First-principles data

the reaction AlH3* → AlH2* + H* on W(110); harmonic transition-state theory on rev-vdW-DF2 (remark: this method missed its lab check on barriers); log10(kf/s⁻¹) at 200 °C: 12.8; log10(kf/s⁻¹) at 300 °C: 12.8; log10(kf/s⁻¹) at 400 °C: 12.8; log10 of the reverse reaction rate per site in s⁻¹ at unit coverages and 300 °C: 11.2; log₁₀ of the surface reaction probability per collision from the gas phase at 300 °C: 0.0
the reaction SiH3N(CH3)2* → N(CH3)2* + SiH3* on Ni-terminated δ-Ni2Si(100) (axes b < a < c); harmonic transition-state theory on optB88-vdW//rev-vdW-DF2 (remark: the same calculation in rev-vdW-DF2 missed its lab check on barriers; it probably has a faster way to split); log10(kf/s⁻¹) at 200 °C: 3.4; log10(kf/s⁻¹) at 300 °C: 5.1; log10(kf/s⁻¹) at 400 °C: 6.3; log10 of the reverse reaction rate per site in s⁻¹ at unit coverages and 300 °C: 3.7; log₁₀ of the surface reaction probability per collision from the gas phase at 300 °C: 0.0
CCO* → C2* + O* on Pt(111); harmonic transition-state theory on optB88-vdW//rev-vdW-DF2 (remark: the same calculation in rev-vdW-DF2 missed its lab check on barriers); log10(kf/s⁻¹) at 200 °C: -29.0; log10(kf/s⁻¹) at 300 °C: -21.8; log10(kf/s⁻¹) at 400 °C: -16.8; log10 of the reverse reaction rate per site in s⁻¹ at unit coverages and 300 °C: 0.1
the reaction CH2CO* + O* → CHCO* + OH* on Ir(111); harmonic transition-state theory on optB88-vdW//rev-vdW-DF2 (remark: the same calculation in rev-vdW-DF2 missed its lab check on barriers); log10(kf/s⁻¹) at 200 °C, per site at unit coverages: 2.3; log10(kf/s⁻¹) at 300 °C, per site at unit coverages: 4.3; log10(kf/s⁻¹) at 400 °C, per site at unit coverages: 5.8; log10 of the reverse reaction rate per site in s⁻¹ at unit coverages and 300 °C: 3.6
Al(CH3)3I(ads) + TiI3(ads) → Al(CH3)2I(ads) + Ti(CH3)I3(ads) on Al-terminated γ-TiAl(110); harmonic transition-state theory on RPBE//rev-vdW-DF2 (remark: the saddle is only one stage's, and another may be higher; a lower minimum lies just before the saddle; DFT didn't follow the whole path; a reactant or product has no intact minimum); log10(kf/s⁻¹) at 200 °C, per site at unit coverages: 7.3; log10(kf/s⁻¹) at 300 °C, per site at unit coverages: 8.1; log10(kf/s⁻¹) at 400 °C, per site at unit coverages: 8.7
reaction tmm* + O* → CH2C(CH)CH2* + OH* on Ru(10-11), tmm: trimethylenemethane; harmonic transition-state theory on rev-vdW-DF2 (remark: this method missed its lab check on barriers); log10(kf/s⁻¹) at 200 °C, per site at unit coverages: -1.1; log10(kf/s⁻¹) at 300 °C, per site at unit coverages: 1.4; log10(kf/s⁻¹) at 400 °C, per site at unit coverages: 3.2; log10 of the reverse reaction rate per site in s⁻¹ at unit coverages and 300 °C: 5.0
reaction Mo(C6H6)* → Mo* + C6H6* on Mo(110) precovered with 4.5 CN per nm², in-plane cell area 1.12 nm²; harmonic transition-state theory on rev-vdW-DF2 (remark: this method missed its lab check on clean surfaces' barriers; the layer rearranges into a higher form than its reference, and a lower one may exist; only an estimate, as no saddle converged); log10(kf/s⁻¹) at 200 °C: -13.6; log10(kf/s⁻¹) at 300 °C: -9.0; log10(kf/s⁻¹) at 400 °C: -5.7; log10 of the reverse reaction rate per site in s⁻¹ at unit coverages and 300 °C: -4.7
CCN(ads) → C2(ads) + N(ads) on Si-terminated C54-phase TiSi2(111); harmonic transition-state theory on RPBE//rev-vdW-DF2 (remark: the surface itself rearranges; a much lower path may exist); log10(kf/s⁻¹) at 200 °C: -0.7; log10(kf/s⁻¹) at 300 °C: 1.8; log10(kf/s⁻¹) at 400 °C: 3.5; log10 of the reverse reaction rate per site in s⁻¹ at unit coverages and 300 °C: -0.2